Ga$_{6}$Al$_{2}$N$_{5}$P$_{3}$ [Pm, monoclinic], point defect Ge$_\text{P}$ (site 1 of 3), 1/6 substitution | TM (remark: doubtful: it includes the strain energy of another functional's geometry) | energy of substitution: 1.37 eV
La$_{3}$Pt$_{3}$InSn$_{2}$ [Amm2, orthorhombic] | HSE06 | formation energy: -1.22 eV per atom
MgTiO3 [P-1], (100) surface, 20.1 Å film | r2SCAN | ionization potential: 5.81 eV
LaSe$_{2}$ (lanthanum diselenide) [Pma2, orthorhombic], point defect Sb$_\text{Se}$ (site 4 of 4), 1/16 substitution | r2SCAN+rVV10 (remark: doubtful) | M$_{tot}$ per cell: 0.333 Bohr magnetons | largest local magnetic moment (spin contribution): 0.046 Bohr magnetons
CdHgMgO$_{3}$ [Cc, monoclinic] | HSE06 (remark: doubtful: it includes the strain energy of another functional's geometry) | energy relative to the composition-weighted average of Hg$_{2}$MgO$_{3}$ and Cd$_{2}$MgO$_{3}$ in their Cmc21 forms: -2.656 meV per atom
Ca$_{2}$Pt$_{4}$AgGa$_{3}$ [P$\bar{4}$m2, tetragonal], neutral point defect Ca$_\text{i}$, 40-atom host supercell, chemical potentials taken from the elemental phases | TM (remark: doubtful: it includes the strain energy of another functional's geometry) | defect formation energy: 1.03 eV
GeSi$_{3}$ [Pm, monoclinic], neutral point defect Va$_\text{Si}$ (site 10 of 12), supercell size: 32 atoms, chemical potential limit: Ge-rich | MACE-MPA-0 (machine-learned potential) | defect formation energy: 2.38 eV
(110)-oriented InGaAsSb surface [P222$_{1}$, orthorhombic], slab thickness = 13.0 Å | HSE12+SOC (remark: doubtful: it includes the strain energy of another functional's geometry) | specific surface energy: 0.48 J m-2
Li2Y2IBr7 [Cm] | rev-vdW-DF2 | formation energy: -1.98 eV per atom
ScCo$_{2}$NiC [P4/mmm, tetragonal], neutral point defect Co$_\text{Ni}$, 30 atoms per supercell | PBEsol | electronic DOS in a window of about ±0.4 eV centered on the Fermi energy: 0.682 states/eV per atom
Y$_{3}$Ag$_{3}$SnSe$_{8}$ [R$\bar{3}$m, rhombohedral], point defect Cd$_\text{Ag}$, 1/6 substitution | r2SCAN | calculated widest band gap in the vicinity of the Fermi level: 0.569 eV | calculated E$_{gap}$ (HOMO-LUMO): 0.000 eV
ScCo$_{4}$Zn [F$\bar{4}$3m, cubic], neutral point defect Co$_\text{Sc}$, 24-atom host supercell, chemical potentials taken from the elemental phases | r2SCAN+rVV10 (remark: doubtful: it includes the strain energy of another functional's geometry) | defect formation energy: 2.13 eV